At the ωB97M-V//ωB97X-D3(BJ) level, the gas-phase ligand exchange Hf(N(CH3)2)4 + SiCl4 → Hf(N(CH3)2)3Cl + SiCl3N(CH3)2 (remark: not checked against measurements; a far lower saddle may exist) shows an activation enthalpy at 298 K (from separated reactants, singlet path) of -57.6 kJ/mol.
According to LAK on r2SCAN geometries, an O atom (bonded to 2 In and 1 Ga; 3.32 Å from the defect) at an O vacancy with one H 2.8 Å away (charge -1; as H on metal; the missing O was bonded to 1 In, 1 Ga and 2 Zn; the metals nearest to the vacant site are Ga at 1.5 Å, In at 1.8 Å, Zn at 2.7 Å, Zn at 2.9 Å and Zn at 3.0 Å) in a-InGaZnO (In:Ga:Zn = 3:1:2) (remark: such values missed their lab check; a learned potential made the glass; it may ionize in a larger cell; metals trap two of the electrons, and in HSE06 such forms are almost never as stable as charge +1) has a quadrupole coupling C_Q of ¹⁷O of 5.34 MHz.
At the LAK on r2SCAN geometries level, an In atom (bonded to 5 O; to 6 O without the defect; 2.84 Å from the defect) at an O vacancy with one H 2.6 Å away (charge -1; as H on metal; the missing O was bonded to 3 In; the metals nearest to the vacant site are In at 1.7 Å, In at 1.8 Å, In at 2.3 Å, In at 3.1 Å and Ga at 3.4 Å) in a-InGaZnO (In:Ga:Zn = 2:1:1) (remark: such values missed their lab check, which had only other elements; a learned potential made the glass; it may ionize in a larger cell; metals trap two of the electrons, and in HSE06 such forms are almost never as stable as charge +1) shows a quadrupole coupling C_Q of ¹¹⁵In of 249 MHz.
According to ωB97M-V/C-PCM//B3LYP-D4, Al-N bond breaking by HBr(aq) in AlN modeled as an Al(OH)2(H2O)-NH2 cluster (3 further explicit waters, etchant at 1 mol/L, its parts already together, a path on which the metal first binds the new group) (remark: this method missed its lab check; the metal has fewer neighbors than in many solids, so may react far more easily than its film; the metal may hold too few waters; ωB97M-V's barriers on metals are below measured ones) has a Gibbs energy barrier at 25 °C (largest rise from the reactants or any minimum reached first) of 56.1 kJ/mol and a log10 of the Eyring rate per bond in s⁻¹ (25 °C, 1 mol/L of preassociated etchant) of 3.0.
At the r2SCAN+rVV10 level, 2H-phase MoS2 (P63/mmc) with 4.17% Ti-for-Mo substitution (dopant concentration 7.7×10²⁰ cm⁻³) (bulk layered crystal, periodic array of neutral dopants, at the undoped r2SCAN+rVV10 lattice, site symmetry -6m2) (remark: not checked against measurements) shows a mean nearest-neighbor distance of Ti of 2.411 Å, a displacement of Ti from the lattice site of 0.00 Å and a mean nearest-neighbor distance of the replaced atom in the undoped host of 2.405 Å.
At the r2SCAN+rVV10 on r2SCAN geometries level, cleavage fracture on (210) planes in TiC [Fm-3m] (cut between atomic planes 0.97 Å apart, with Ti and C outermost on both sides) (remark: not checked against measurements) shows a rigid work of separation (both faces together, unrelaxed) of 7.35 J/m² and a peak traction (in rigid separation, estimated at r2SCAN's peak opening) of 45.8 GPa.
According to DFT-r2SCAN, Ge at the Ru(0001)/O-terminated α-quartz SiO2(0001) coincidence interface (one solute atom per 0.82 nm², matched at 13:4 surface cells, rotated by 13.9°, SiO2 strained by -0.9% and -0.9%) (remark: not checked against measurements; an idealized interface, with no sites tried inside the SiO2) has a segregation energy from a substitutional site in bulk Ru (negative if bound) (most stable site) of -1.12 eV.
According to DFT-r2SCAN, O-substituted AlAs (F-43m, 1.56% O occupancy on the As site, 3.4×10²⁰ cm⁻³) (periodic array of neutral dopants, at the undoped r2SCAN lattice, site symmetry 3m, no spin-orbit coupling) (remark: not checked against measurements) has a shift on doping of the lowest level into which the conduction band edge splits (minority spin) of 0.010 eV, a spectral weight of the lowest level into which the conduction band edge splits (minority spin) of 66 %, a shift on doping of the second-lowest level into which the conduction band edge splits (minority spin) of 0.126 eV and a spectral weight of the second-lowest level into which the conduction band edge splits (minority spin) of 26 %.
At the HSE06 ΔSCF level, an O atom (bonded to 2 Ga at 1.91 Å and 1 Sn at 2.02 Å; bonded to the added Sn; 4.0 Å into the amorphous InGaZnO4 from the interface) at Sn on Ga's site with added F (charge 0; 5.0 Å into the amorphous InGaZnO4 from the interface) in a stack of bilayer model 2 of a-SiO2 on top of a-InGaZnO4 (remark: atoms' shifts narrowly missed their lab check; one small model of the interface) shows a core-level O 1s binding-energy shift (relative to the same atom without the defect) of 0.14 eV.
At the G0W0@ωB97X-D3(BJ)//ωB97X-D3(BJ) level, gaseous IrCp(vtms) (name: (cyclopentadienyl)(vinyltrimethylsilane)iridium) (remark: not checked against measurements) shows a binding energy of occupied level 25 (counted from the highest, with levels of like energy grouped) of 22.8 eV, a binding energy of occupied level 26 (counted from the highest, with levels of like energy grouped) of 23.3 eV and a binding energy of occupied level 27 (counted from the highest, with levels of like energy grouped) of 27.2 eV.
At the LAK on r2SCAN geometries level, an O atom (bonded to 4 In; 3.70 Å from the defect) at an O vacancy (charge +2; the missing O was bonded to 3 In; nearest metals In at 2.2 Å, In at 2.4 Å, In at 2.7 Å, Zn at 2.9 Å and In at 3.4 Å) in amorphous In-Zn-O with In:Zn = 5:1 (remark: such values missed their lab check; a learned potential made the glass) shows a quadrupole coupling C_Q of ¹⁷O of 1.25 MHz.
At the DFT-r2SCAN level, interstitial Mo in HfSiO4 [I41/amd] (in the lowest form on its migration path) (remark: not checked against measurements) shows a relaxation volume (charge +2, Fermi level at the valence band top) of 12.5 Å³ and a relaxation volume (charge +2, Fermi level at the conduction band bottom) of 20.5 Å³.
At the ωB97M-V/SMD//B3LYP-D4 level, the wet-etch step in which F⁻ breaks the Si-N bond of Si(NH2)2-NH in ring Si(NH2)2NH(SiH2NH)3, a cluster representing silicon nitride, in water (3 further explicit waters, etchant at 1 mol/L, associative path) (remark: this method missed its lab check) shows a Gibbs energy of the reactant complex relative to the separated reactants (25 °C) of 25.2 kJ/mol, a Gibbs energy of the first transition state relative to the separated reactants (Si-F forms, 25 °C) of 71.5 kJ/mol, a Gibbs energy of the first intermediate relative to the separated reactants (adduct, 25 °C) of 32.8 kJ/mol, a Gibbs energy of the second transition state relative to the separated reactants (H transfer, 25 °C) of 88.7 kJ/mol, a Gibbs energy of the second intermediate relative to the separated reactants (adduct, 25 °C) of 82.3 kJ/mol and a Gibbs energy of the third intermediate relative to the separated reactants (adduct, 25 °C) of 82.6 kJ/mol.
According to RPBE//rev-vdW-DF2, OH on the Al/Cu-terminated η2-CuAl(001) surface, with a the longest and b the shortest cell axis (remark: the same calculation in rev-vdW-DF2 missed its lab check) has a formation energy (against H2O(g) and H2(g)) of -1.07 eV.
According to r2SCAN+rVV10 with HSE06 band edges, Ag at an interstitial site (Ag_i) in 1T-HfS2 (with the pure elements as reservoirs) (remark: a lower state may be missing; not checked against measurements) has a formation energy with Fermi level in mid gap of 0.05 eV and a most stable charge with Fermi level in mid gap of 1 e.
At the ωB97M-V//ωB97X-D3(BJ) level, gaseous MnEt(CO)5 (name: pentacarbonyl(ethyl)manganese) (remark: not checked against measurements) shows an adiabatic electron affinity of 0.39 eV.
According to DFT-HSE06, Nb on In's site in zinc-blende InP [F-43m] (net spin 0 μB at charge +2 and 1 μB at charge +1) has a transition level above valence band (+2/+1) of 0.25 eV and a transition level below conduction band (+2/+1) of 1.10 eV.
According to r2SCAN-D4//ωB97X-D3(BJ), the reactant complex of the gas-phase protolysis MoH2(EtCp)2 + HCl → MoH2(EtCp)Cl + EtCpH (singlet; EtCpH: 1-ethylcyclopentadiene) (remark: not checked against measurements) has an enthalpy at 298 K relative to the separated reactants of -39.7 kJ/mol.
At the optB86b-vdW on r2SCAN geometries level, Ag on Ti's site in TiSi [Pnma] (remark: not checked against measurements) shows a solution energy (against bulk Ag and bulk Ti) of 3.33 eV.
According to optB88-vdW//rev-vdW-DF2, the reaction chd* → cyclo[CH2CHCHCHCHCH]* + H* on Rh(111) precovered with 1.9 acac per nm² (1.57 nm² cell, acac: acetylacetonate, chd: 1,3-cyclohexadiene) (remark: the same calculation in rev-vdW-DF2 missed its lab check on clean surfaces' barriers; any barrier to entering the layer is left out) has an energy of the transition state relative to the gas-phase reactant of -1.68 eV.
At the RPBE//rev-vdW-DF2 level, the reaction 10 HfCp2Cl2(g) + 2 Si2Cl6(g) + 57/2 H2(g) → Hf5Si4(s) + 5 HfCl4(g) + 85/2 C2H2(g) + 15 CH4(g) + 12 HCl(g) (remark: this method missed its lab check, putting depositions too far uphill) shows an electronic reaction energy of 81.41 eV, a reaction free energy with each gas at 1 bar (200 °C) of 49.73 eV, a reaction free energy with each gas at 1 bar (300 °C) of 43.33 eV and a reaction free energy with each gas at 1 bar (400 °C) of 36.97 eV.
At the r2SCAN ΔSCF on r2SCAN+rVV10 geometries level, a surface N atom (bonded to 3 Ga, and to C of the adsorbate; 0.1 Å below the adsorbate-free surface's top heavy atom) beside intact adsorbed W(CO)6 on GaN(10-10) (clean surface) (coverage 1.01 per nm²) (remark: its lab check passed, but had no case like this; at best metastable, as a reacted form is lower) shows a core-level N 1s binding energy (from the vacuum level of the adsorbate-free surface, calibrated to one measured line) of 402.90 eV, a core-level N 1s binding-energy shift (relative to the substrate's own line) of 1.11 eV, an initial-state part of the N 1s shift (relative to the substrate's own line) of 0.81 eV and a final-state (screening) part of the N 1s shift (relative to the substrate's own line) of 0.30 eV.
At the DFT-r2SCAN level, a Zn atom (bonded to 4 O; 3.76 Å from the defect) at an O vacancy (charge +2; the missing O was bonded to 1 Ga and 2 Zn; nearest metals Zn at 2.3 Å, Zn at 2.6 Å, Ga at 2.9 Å, Zn at 3.1 Å and Zn at 3.1 Å) in amorphous Ga-Zn oxide (Ga:Zn = 1:2) (remark: not checked against measurements; a learned potential made the glass; without the cell's charged background, about 0.2 eV higher per unit of positive charge; with the core hole its sign may differ) shows an initial-state Zn 1s binding-energy shift (relative to its element's mean in the defect-free film) of 0.01 eV and an initial-state Zn 1s binding-energy shift (relative to the same atom without the defect) of 0.02 eV.
At the HSE06 (relaxed in HSE06) level, the F_O defect in a-In-Ga-Zn-O with a cation ratio of In:Ga:Zn = 1:3:2 (at an O site originally bonded to Ga at 1.86 Å, Ga at 1.87 Å, Ga at 2.19 Å, In at 2.30 Å) (remark: a learned potential made the glass; not checked against measurements; one site in one model) shows a Fermi level, counted upwards from the conduction band minimum, at which the ion takes two electrons and parts into a neutral O vacancy and a distant ion (charge +1) of 0.07 eV.
According to DFT-r2SCAN, H at an interstitial site paired with a vacant O site (H_i–Va_O) in cubic Y2O3 [Ia-3] (charge -1, C1 symmetry, local vibrational mode: the 3rd highest of 3) has a harmonic wavenumber of 1021 cm-1 and a harmonic wavenumber (D in place of the defect's H) of 741 cm-1.
At the LAK on r2SCAN geometries level, an O atom (bonded to 3 In at 2.08 to 2.10 Å) in a-InGaZnO (In:Ga:Zn = 5:1:3) (defect-free, quenched sample 6) (remark: such values missed their lab check; a learned potential made the glass) shows a quadrupole coupling C_Q of ¹⁷O of 3.79 MHz.
According to HSE06 at r2SCAN's lattice, Ti on Ga's site next to interstitial H in beta-Ga2O3 [C2/m] (charge +1, at a 6-fold site of Ga, C1 symmetry, local vibrational mode: the highest of 2, mainly a stretch of O-H) (remark: rough, as the stretch pulls hard on its neighbours) has a harmonic wavenumber of 3494 cm-1.
At the r2SCAN on HSE06 geometries level, Ga on Al's site next to a vacancy of O in θ-Al2O3 [C2/m] (charge -1, spin 1/2, on the Al site with 4 O at a mean 1.77 Å and the O site with 3 Al at a mean 1.79 Å, about C1 symmetry) shows a net spin on all the Al atoms of 0.51 electrons, a net spin on all the Ga atoms of 0.16 electrons and a net spin on all the O atoms of 0.33 electrons.
According to DFT-r2SCAN, Bi substituted at the Zr position in non-crystalline Zr41Si11N48 (mean over sites) (remark: a learned potential made the glass) has a Bader charge of Bi of 0.80 e, a Bader volume of Bi of 23.8 Å³, a magnetic moment of Bi of 0 μB and a distance from Bi to its nearest atom of 2.37 Å.
At the RPBE on r2SCAN geometries level, Zn diffusion via vacancies in RhAl [Pm-3m] (on Al's site, paired with a vacancy of Al) (remark: not checked against measurements) shows a solute-vacancy binding energy (positive if they attract) of -0.07 eV.
At the RPBE//PBE0-D3(BJ) level, the gas-phase reaction CH3CH2N(CH3)CH3 → HN(CH3)2 + C2H4 (remark: not checked against measurements) shows a reaction enthalpy at 298 K of 55.0 kJ/mol.
According to RPBE, off-center S on Ti's site in TiSi2 [Fddd] (with a the shortest axis and c the longest) (remark: not checked against measurements; a lower pair with a displaced host atom isn't counted; only metastable, as the same atoms are lower as a pair) has a formation energy relative to that of S's most stable site (extreme Si-rich limit, where a native defect costs no energy) of 0.00 eV and a formation energy relative to that of S's most stable site (chemical potentials midway between their two extremes) of 2.35 eV.